Compound  Space group  Case  Functional  Remark  Result
monoclinic HfO2  -  N–F defect pair (NO–FO), ground-state structure at each charge state q  r2SCAN  not checked against measurements  lowest principal value of the elastic dipole (positive if it expands the crystal) (charge 0) 0.1 eV; middle principal value of the elastic dipole (positive if it expands the crystal) (charge 0) 2.1 eV; highest principal value of the elastic dipole (positive if it expands the crystal) (charge 0) 5.1 eV
beta-Si3N4  P63/m  Tc on Si's site, in its lowest form at each charge  DD-r2SCAN  not checked against measurements  lowest principal value of the elastic dipole (positive if it expands the crystal) (charge -1, Fermi level at the valence band top) 6.3 eV; middle principal value of the elastic dipole (positive if it expands the crystal) (charge -1, Fermi level at the valence band top) 17.8 eV; highest principal value of the elastic dipole (positive if it expands the crystal) (charge -1, Fermi level at the valence band top) 19.6 eV
bixbyite In2O3  -  vacancy–Zr defect pair (VIn–ZrIn), in the lowest-energy configuration along its migration path  r2SCAN  a rival form or path lies close; not checked against measurements  lowest principal value of the elastic dipole (positive if it expands the crystal) (charge -2, Fermi level at the valence band top) 2.6 eV; middle principal value of the elastic dipole (positive if it expands the crystal) (charge -2, Fermi level at the valence band top) 3.6 eV; highest principal value of the elastic dipole (positive if it expands the crystal) (charge -2, Fermi level at the valence band top) 8.8 eV
wurtzite AlN  P63mc  Ge on Al's site next to O on N's site, in its lowest form at each charge  r2SCAN  not checked against measurements  lowest principal value of the elastic dipole (positive if it expands the crystal) (charge -2, Fermi level at the valence band top) 8.9 eV; middle principal value of the elastic dipole (positive if it expands the crystal) (charge -2, Fermi level at the valence band top) 18.7 eV; highest principal value of the elastic dipole (positive if it expands the crystal) (charge -2, Fermi level at the valence band top) 26.1 eV
ordered Hf0.5Zr0.5O2  Pc, #7  interstitial C (C_i), atomically ordered alloy, minimum-energy site along the migration pathway  r2SCAN  a rival form or path lies close; not checked against measurements  lowest principal value of the elastic dipole (positive if it expands the crystal) (charge -2, Fermi level at the valence band top) 6.4 eV; middle principal value of the elastic dipole (positive if it expands the crystal) (charge -2, Fermi level at the valence band top) 19.2 eV; highest principal value of the elastic dipole (positive if it expands the crystal) (charge -2, Fermi level at the valence band top) 22.0 eV
diamond cubic Si  Fd-3m  Al on Si's site next to Ga on Si's site, in its lowest form at each charge  HSE06  the pair may not be bound  lowest principal value of the elastic dipole (positive if it expands the crystal) (charge -2, Fermi level at the valence band top) 5.0 eV; middle principal value of the elastic dipole (positive if it expands the crystal) (charge -2, Fermi level at the valence band top) 5.3 eV; highest principal value of the elastic dipole (positive if it expands the crystal) (charge -2, Fermi level at the valence band top) 5.3 eV
cubic diamond (C)  -  Si–N defect pair (SiC–NC), ground-state structure at each charge state q  HSE06  -  lowest principal value of the elastic dipole (positive if it expands the crystal) (charge 0) 19.9 eV; middle principal value of the elastic dipole (positive if it expands the crystal) (charge 0) 23.5 eV; highest principal value of the elastic dipole (positive if it expands the crystal) (charge 0) 45.6 eV
beta-Ga2O3  -  interstitial Ni (Ni_i), in the lowest-energy configuration along its migration path  PBEsol  a rival form or path lies close; the supercell may bias an open shell's anisotropy; not checked against measurements  lowest principal value of the elastic dipole (positive if it expands the crystal) (charge +1, Fermi level at the valence band top) 5.6 eV; middle principal value of the elastic dipole (positive if it expands the crystal) (charge +1, Fermi level at the valence band top) 12.6 eV; highest principal value of the elastic dipole (positive if it expands the crystal) (charge +1, Fermi level at the valence band top) 14.2 eV
alpha-quartz O2Si  P3221, #154  C atom occupying an O lattice site (CO), ground-state structure at each charge state q  r2SCAN  the supercell may bias an open shell's anisotropy; not checked against measurements  lowest principal value of the elastic dipole (positive if it expands the crystal) (charge 0) -0.1 eV; middle principal value of the elastic dipole (positive if it expands the crystal) (charge 0) 1.1 eV; highest principal value of the elastic dipole (positive if it expands the crystal) (charge 0) 7.0 eV
α-Ti  P63/mmc, #194  substitutional Mn (MnTi)  PBEsol  this method missed its lab check  lowest principal value of the elastic dipole (positive if it expands the crystal) -3.9 eV; middle principal value of the elastic dipole (positive if it expands the crystal) -3.6 eV; highest principal value of the elastic dipole (positive if it expands the crystal) -3.6 eV
cubic GaP  -  Cu atom occupying a Ga lattice site (CuGa), ground-state structure at each charge state q  r2SCAN  not checked against measurements  lowest principal value of the elastic dipole (positive if it expands the crystal) (charge 0) -5.5 eV; middle principal value of the elastic dipole (positive if it expands the crystal) (charge 0) -4.7 eV; highest principal value of the elastic dipole (positive if it expands the crystal) (charge 0) 1.1 eV
B4 OZn  -  interstitial Mn (Mn_i), in the lowest-energy configuration along its migration path  r2SCAN  a rival form or path lies close; the supercell may bias an open shell's anisotropy; not checked against measurements  lowest principal value of the elastic dipole (positive if it expands the crystal) (charge +2, Fermi level at the valence band top) 15.2 eV; middle principal value of the elastic dipole (positive if it expands the crystal) (charge +2, Fermi level at the valence band top) 17.4 eV; highest principal value of the elastic dipole (positive if it expands the crystal) (charge +2, Fermi level at the valence band top) 19.0 eV
GaInO4Zn  P2/m, #10  zinc–oxygen divacancy (VZn–VO), ordered cation sublattice, most stable configuration taken separately for each charge state  r2SCAN  not checked against measurements  lowest principal value of the elastic dipole (positive if it expands the crystal) (charge 0) -3.9 eV; middle principal value of the elastic dipole (positive if it expands the crystal) (charge 0) 0.3 eV; highest principal value of the elastic dipole (positive if it expands the crystal) (charge 0) 5.4 eV
Si2N2O  Cmc21  Cu on Si's site, in its lowest form at each charge  DD-r2SCAN  the supercell may bias an open shell's anisotropy; not checked against measurements  lowest principal value of the elastic dipole (positive if it expands the crystal) (charge -1, Fermi level at the valence band top) 3.8 eV; middle principal value of the elastic dipole (positive if it expands the crystal) (charge -1, Fermi level at the valence band top) 6.6 eV; highest principal value of the elastic dipole (positive if it expands the crystal) (charge -1, Fermi level at the valence band top) 13.9 eV
4H-CSi  P63mc, #186  P–O defect pair (PC–OC), ground-state structure at each charge state q  HSE06  not checked against measurements  lowest principal value of the elastic dipole (positive if it expands the crystal) (charge +1, Fermi level at the valence band top) 6.3 eV; middle principal value of the elastic dipole (positive if it expands the crystal) (charge +1, Fermi level at the valence band top) 16.6 eV; highest principal value of the elastic dipole (positive if it expands the crystal) (charge +1, Fermi level at the valence band top) 33.5 eV
wurtzite GaN  -  S atom occupying a N lattice site (SN), ground-state structure at each charge state q  HSE06  not checked against measurements  lowest principal value of the elastic dipole (positive if it expands the crystal) (charge +1, Fermi level at the valence band top) 14.6 eV; middle principal value of the elastic dipole (positive if it expands the crystal) (charge +1, Fermi level at the valence band top) 16.6 eV; highest principal value of the elastic dipole (positive if it expands the crystal) (charge +1, Fermi level at the valence band top) 16.6 eV